Crystal; Space group; System; Method; Remark; Result
SrTiO3 in the cubic Pm-3m structure with 12.5% of the Ti atoms replaced by Sb (2.1×10²¹ cm⁻³); -; periodic array of neutral dopants, at the undoped r2SCAN lattice, no spin-orbit coupling; HSE06 on r2SCAN geometries; "not checked against measurements; forms that distort the whole host were lower"; E_F − E_C (undoped host with the same number of electrons in jellium) 0.262 eV
Mo(CO)6 on an otherwise clean Cu(100) surface; -; coverage 0.99 per nm², intact; vdW-DF2; "the same calculation in r2SCAN+rVV10 missed its lab check; at best metastable, as a reacted form is lower in r2SCAN+rVV10"; adsorption energy (negative if bound) -0.34 eV
dissociation of adsorbed CO into C* and O* on Co/Si-terminated CoSi(100) precovered with 3.4 CO nm⁻²; -; 1.17 nm² cell; r2SCAN+rVV10//rev-vdW-DF2; "the same calculation in rev-vdW-DF2 missed its lab check on clean surfaces' barriers; the energy of spin polarization is rev-vdW-DF2's; the slab's lower magnetic state isn't used"; "E_TS − E_IS, with the adsorbed reactant as initial state 2.77 eV; E_a,app (from the gas-phase reactant) 0.48 eV; difference in gas-referenced transition-state energy between the covered and clean surfaces (covered − clean) -0.09 eV"
reaction SiH3Cl* → SiH2Cl* + H* on Si-terminated CoSi2(111) precovered with 1.8 PF3 per nm²; -; 1.12 nm² cell; optB88-vdW//rev-vdW-DF2; "the same calculation in rev-vdW-DF2 missed its lab check on clean surfaces' barriers; the saddle is mainly another motion than the bond's breaking; DFT didn't follow the whole path"; "E_TS − E_IS, with the adsorbed reactant as initial state 0.65 eV; E_a,rev (from separately adsorbed products) 1.32 eV"
the reaction HCOOH* → COOH* + H* on Rh(211) precovered with 1.7 (Cp) per nm²; -; 1.78 nm² cell; RPBE//rev-vdW-DF2; "the barrier may be too high, as the path starts above the reactants' lowest state; the layer rearranges into a higher form than its reference, and a lower one may exist; the search may have missed a lower arrangement of the layer; any barrier to entering the layer is left out; the saddle is mainly another motion than the bond's breaking"; E_a,app (from the gas-phase reactant) 0.56 eV
InAlP2 (P-4m2) with Te replacing 6.25% of the P atoms, i.e. 1.4×10²¹ Te atoms per cm³; -; ordered alloy, periodic array of neutral dopants, at the undoped r2SCAN lattice, no spin-orbit coupling; HSE06 on r2SCAN geometries; not checked against measurements; "ε_F − ε_c for rigid undoped-host bands at matched electron concentration 0.415 eV; Fermi-level DOS of the undoped crystal in the rigid-band approximation (RBA) at the same electron density n 6.9e+21 per eV per cm³"
a CuInP2S6-type monolayer of CuYP2Se6; -; in a form with the mobile ion in the middle plane, moved towards the other metal, on the polar form's lattice; r2SCAN meta-GGA; not checked against measurements; total energy minus that of the polar form 20.55 meV per 10-atom cell
gaseous PHCl; -; name: chlorohydridophosphorus; G0W0@ωB97X-D3(BJ)//ωB97X-D3(BJ); not checked against measurements; "BE of occupied level 7 (levels counted from the highest, degeneracies grouped) 14.7 eV; BE of occupied level 8 (levels counted from the highest, degeneracies grouped) 19.4 eV; BE of occupied level 9 (levels counted from the highest, degeneracies grouped) 20.2 eV; BE of occupied level 10 (levels counted from the highest, degeneracies grouped) 26.2 eV"
monoclinic ZrO2; -; Sc–vacancy defect pair (Sc_Zr–Vac_O), charge +2, spin 1/2, on the O site with 3 Zr at a mean 2.09 Å, about C1 symmetry, nucleus: Zr with 7 O at 2.05 to 2.36 Å, 2.36 Å from the atom with the most spin; DD-PBE0 on HSE06 geometries; the isotropic part lacks core polarization; axial hyperfine parameter b of ⁹¹Zr (defined by A∥ = a + 2b) -0.70 MHz
alpha-quartz SiO2; -; substitutional Bi on the Si site, charge 0, spin 1/2, about C1 symmetry, nucleus: O with 2 Si at 1.59 to 1.60 Å, 2.54 Å from the atom with the most spin; DD-PBE0 on HSE06 geometries; -; "a_iso(¹⁷O) -8.69 MHz; anisotropic part b of the ¹⁷O hyperfine interaction (A∥ = a_iso + 2b) -2.09 MHz; nuclear quadrupole coupling constant of ¹⁷O -5.27 MHz; spin density integrated over the atom's Voronoi cell 0.011 electrons"
non-crystalline Ga-Zn oxide of metal composition Ga:Zn = 1:5; -; O atom (bonded to 4 Zn at 1.93 to 2.03 Å), defect-free, quenched sample 7; r2SCAN meta-GGA; "such values missed their lab check; a learned potential made the glass"; "C_Q (e²qQ/h) of ¹⁷O -1.85 MHz; quadrupolar asymmetry parameter η_Q 0.12"
AlF3; -; primary knock-on aluminum atom, α-AlF3 structure, bonded to 6 F, 176-atom cell at 0 K, kicked along [1 -0.14 -0.86 -0.18], 22° from pointing at a bonded neighbour, on a line that passes 0.5 Å from the F atom 4.1 Å ahead, one trajectory after a recoil of 56.3 eV; r2SCAN molecular dynamics; -; "PKA kinetic energy at t = 405.87 fs 0.12 eV; PKA kinetic energy at t = 609.49 fs 0.07 eV"
the reaction (CH3)3CNH2* → CH3C(CH2)(CH3)NH2* + H* on Mo(110) precovered with 10.7 CO per nm²; -; 1.12 nm² cell; optB88-vdW//rev-vdW-DF2; "the same calculation in rev-vdW-DF2 missed its lab check on clean surfaces' barriers; any barrier to entering the layer is left out"; E_a,app (from the gas-phase reactant) 0.49 eV
H3O⁺-assisted hydrolysis of In(OH)2(H2O)–PH2 (a cluster mimicking InP) at the In–P bond in water; -; 4 further explicit waters, etchant at 1 mol/L, hydrolysis; ωB97M-V/C-PCM//B3LYP-D4; "this method missed its lab check; the metal has fewer neighbors than in many solids, so may react far more easily than its film; the metal may hold too few waters; ωB97M-V's barriers on metals are below measured ones"; "overall free-energy barrier ΔG‡ (25 °C, largest climb from the reactants or any earlier minimum) 99.8 kJ mol⁻¹; log10(k_Eyring/s⁻¹) per bond at 25 °C with 1 mol/L etchant -4.7"
a-In–Ga–Zn–O with cation ratio In:Ga:Zn = 1:1:4; -; In atom (bonded to 6 O at 2.10 to 2.48 Å), defect-free, quenched sample 6; r2SCAN meta-GGA; "such values missed their lab check, which had only other elements; a learned potential made the glass"; "QCC C_Q for In-115 358 MHz; quadrupolar asymmetry parameter η_Q 0.49"
α-Al2O3; R-3c; Bi on Al's site, charge +1, spin 1/2, about C3 symmetry, nucleus: Al with 6 O at 1.82 to 2.00 Å, 3.43 Å from the atom with the most spin, mean of 3 alike; r2SCAN on HSE06 geometries; the isotropic part lacks core polarization; "a_iso(²⁷Al) -4.02 MHz; axial part b of the aluminum-27 hyperfine interaction (A∥ = A_iso + 2b) 0.43 MHz"
GaAs; -; Sn–vacancy defect pair (Sn_Ga–Vac_Ga), charge 0, spin 1, about Cs symmetry, nucleus: Sn with 4 As at 2.58 to 2.61 Å, part of the defect, 5.93 Å from the atom with the most spin; PBEsol on HSE06 geometries; probably depends on the cell's size; spin density integrated over the atom's Voronoi cell 0.007 electrons
interstitial H in amorphous In-Si-Zn-O with an In:Si:Zn atomic ratio of 3:1:2; -; 145-atom sample no. 6; HSE06 (relaxed in HSE06) + transition-state theory with r2SCAN prefactors; "a learned potential made the glass; the activation energy is too high, to judge by measurements on In-Ga-Zn oxides"; "diffusion activation energy of the defect (charge state +1, 100–400 °C) 1.06 eV; log10 of the pre-exponential factor of the diffusion coefficient in cm²/s, q = +1, from 100 to 400 °C -1.8"
hydroxylated monoclinic HfO2(-111), with 2.3 terminal OH and 2.3 bridging OH per nm²; -; "surface Hf atom (bonded to 6 O, and to O of the adsorbate; 1.9 Å below the adsorbate-free surface's top heavy atom) beside the adsorbed product of the step O-Ta(NMe2)4* + H2O → O-Ta(NMe2)3(OH)* + HNMe2 (earlier: Ta(NMe2)5 binds at O-H and loses NMe2 as HNMe2), coverage 0.76 per nm²"; r2SCAN+rVV10; the product may have lower forms; "minimum Hf–O bond length 2.04 angstrom; Hf-O bond length (max) 2.24 angstrom; Hf(surface)-O(adsorbate) bond distance 2.19 angstrom"
a Ga vacancy near the interface of pseudomorphic Al0.25Ga0.75N on GaN(0001); -; 1.0 Å into the GaN from interface 1, the Ga face, (0001), of GaN against Al0.25Ga0.75N, at a site bonded to 4 N; HSE06 hybrid DFT; "one site in one model; a broken-symmetry spin state"; "total spin magnetic moment (q = +1) 0.00 μ_B; shortest N–N internuclear distance across the vacancy with defect charge q = +1 3.57 angstrom; maximum Hirshfeld spin moment on a single atom (N), charge state +1 0.76 μ_B"
pristine TiN(100); -; ordered monolayer of the thiol C7H8S (R-SH → RS* + ½ H2, R = benzyl), 3.2 molecules per nm², 2 per cell; BEEF-vdW on rev-vdW-DF2 geometries; "this kind of calculation missed its lab check; such changes were mostly too negative"; work function shift relative to the uncoated surface 1.08 eV
isolated La⁰–Re⁰ atom pair; -; lowest electronic state found, spin-unrestricted; scalar-relativistic Hartree-Fock; unlike r2SCAN's; "excess of α over β electrons at an interatomic distance of 0.6 Å 2; excess of α over β electrons at an interatomic distance of 0.7 Å 6; excess of α over β electrons at an interatomic distance of 0.8 Å 2; excess of α over β electrons at an interatomic distance of 1 Å 2"
perovskite BaZrO3 with 1 Ca for Zr and 1 O vacancy in 8 formula units; -; lowest arrangement found, stress-free, space group Pm; DFT (PBEsol); not checked against measurements; "softest optical mode frequency at Γ (39 atoms per cell, LO-TO splitting not included) 40 cm⁻¹; highest optic-mode wavenumber at the Brillouin-zone centre (cell of 39 atoms, LO–TO splitting omitted) 794 cm⁻¹"
clean wurtzite ZnO(10-10); -; "C atom (in C2H5Zn; bonded to 2 H, C and Zn) of the adsorbed product of the step ZnEt2 → ZnEt* + Et*, coverage 0.75 per nm²"; HSE06 ΔSCF on r2SCAN+rVV10 geometries; "not checked against measurements; the product may have lower forms"; C 1s binding energy shift referenced to C bonded to 2 H, C and Zn in gaseous diethylzinc -0.22 eV
V_O near the amorphous-Al2O3/SnO(001) interface; -; 2.7 Å into the amorphous Al2O3 from interface 1, total charge 0, reaction: the O vacancy + H2 → 2 H on its cations; HISS + transition-state theory with a kT/h prefactor; "one path at one site in one model; the products have a lower arrangement; not checked against measurements"; "log10(k_reverse [s⁻¹]) at 125 °C, incl. ZPE -8.7; log10(k_reverse [s⁻¹]) at 400 °C, incl. ZPE 0.4"
rutile SnO2; P42/mnm; O vacancy defect, net spin 1 μB at charge +1 and 0 μB at charge 0; r2SCAN meta-GGA; such values missed their lab check; "lattice relaxation energy in charge state +1, starting from the relaxed structure of charge state 0 0.85 eV; Huang-Rhys parameter for charge state +1, from the relaxed geometry of charge state 0 35; ħΩ (charge +1, +1/0 configuration coordinate) 18 meV; ħΩ (charge 0, +1/0 configuration coordinate) 19 meV; emission FWHM at 0 K for hole capture in charge state 0 0.44 eV"
reaction Ir(MeCp)(cod)(g) + 9/2 CH3CH(CH3)OH(g) → Ir(s) + 9/2 CH3C(CH2)OH(g) + 7 C2H4(g); -; cod: 1,5-cyclooctadiene; RPBE//rev-vdW-DF2; this method missed its lab check, putting depositions too far uphill; "ΔE_elec of reaction 5.21 eV; reaction free energy ΔG(T = 200 °C, p_i = 1 bar for each gas) -0.57 eV; reaction free energy ΔG(T = 300 °C, p_i = 1 bar for each gas) -1.64 eV; reaction free energy ΔG(T = 400 °C, p_i = 1 bar for each gas) -2.70 eV"
wurtzite ZnO with Be on 25% of the cation sites; -; (0001) film at +1% biaxial strain, one quasi-random Zn36Be12O48 cell, uniform polarization reversal through the layered hexagonal structure; DFT-LDA; "the same calculation in r2SCAN+rVV10 missed its lab check; real films switch at far lower fields"; "homogeneous-switching coercive field from the path's steepest slope, forward 29.9 MV/cm; ideal coercive field from the steepest point of the switching energy profile, backward 31.3 MV/cm"
MoP; P-6m2; suspended (0001)-oriented film, 3.02 nm in thickness,, 19 atomic layers, both faces Mo-terminated, with 5.5 O atoms/nm² adsorbed in an ordered layer on the top face; r2SCAN meta-GGA; -; "adsorbate height h_O measured from the film's topmost atom 1.08 angstrom; shortest O–Mo adsorbate–substrate distance 2.01 angstrom"
ordered Hf0.5Zr0.5O2; P21; substitutional Ta on the Hf site, an ordered alloy; G₀W₀@r2SCAN + r2SCAN relaxation energies; "spin-orbit coupling matters here, and is left out; less sure for a partly filled d or f shell; an unsure finite-size correction; the carriers may be the host's own; a charge may not be stable; the host's gap may be too narrow; not converged with the cell's size; not checked against measurements"; (3-/5-) defect level above the top of the valence band 5.45 eV
Al(N(CH3)2)F2 adsorbed on Al-terminated Ni2Al3(10-11); -; -; r2SCAN+rVV10//rev-vdW-DF2; the same calculation in rev-vdW-DF2 missed its lab check; "adsorption energy E_ads (negative = bound) -3.14 eV; formation energy relative to Al(s), CH4(g), NH3(g), HF(g) and H2(g) -3.93 eV"
ordered Mg0.5Zn0.5O; Pmc21; Mo interstitial, an ordered alloy; HSE06 hybrid DFT; "a lower state may be missing; the guest may have taken a host atom's site; less sure for a partly filled d or f shell; a charge may not be stable; the host's gap may be too narrow; this method missed its lab check"; "(4+/3+) defect level above the top of the valence band 1.92 eV; (4+/3+) defect level below the bottom of the conduction band 1.94 eV"